compound	symmetry	functional	result
BaMnRuO6	P312	r2SCAN+U shifted to the HSE06 gap	ordinary-ray index of refraction at a wavelength of 589 nm 1.58; n (E ∥ c, λ = 589 nm) 2.22
orthorhombic Ba4MgO30Ta10	Imm2, #44	DFT-r2SCAN	bandgap (r2SCAN, SOC not included) 3.09 eV
orthorhombic RuScZr2	Immm, #71	DFT-r2SCAN	mean atoms-in-molecules (AIM) basin volume for Sc 12.3 Å3; mean atoms-in-molecules (AIM) basin volume for Zr 20.1 Å3; mean atoms-in-molecules (AIM) basin volume for Ru 28.9 Å3
monoclinic tungsten dioxide	P21/c, #14	r2SCAN+U shifted to the HSE06 gap	calculated optical absorption onset relative to Eg 0.27 eV; direct absorption edge (α = 10 μm⁻¹) 1.27 eV; coefficient of direct absorption for 589 nm light 13 per μm; ideal solar cell efficiency for a 0.5 μm thick absorber with direct absorption only 1.2 %
TaNb14V	P4/mmm	DFT-r2SCAN	5d orbital population per Ta atom (occupied states) 3.9; centroid of the occupied Ta 5d PDOS (EF = 0) -1.68 eV; 4d orbital population per Nb atom (occupied states) 4.3; centroid of the occupied Nb 4d PDOS (EF = 0) -1.68 eV; 3d orbital population per V atom (occupied states) 3.7; centroid of the occupied V 3d PDOS (EF = 0) -1.41 eV
tetragonal Cu4NiZn15	P4/mmm, #123	DFT-r2SCAN	bare intraband plasma frequency ħω_p 8.17 eV; minimum unscreened plasma energy over polarizations 7.86 eV; energy of the lowest plasmon mode 12.59 eV; plasmonic quality factor −ε1/ε2 at 633 nm 0.97; solar energy absorption of an opaque layer 23 %; VLT (10 nm film) 20 %
Ba2PdCuAl6	R-3m	DFT-r2SCAN	wavelength of the reflectance dip 650 nm; R_min at the reflectivity dip 54 %
monoclinic Ge2InPd8	C2/m, #12	DFT-r2SCAN	enthalpy of formation -0.42 eV atom⁻¹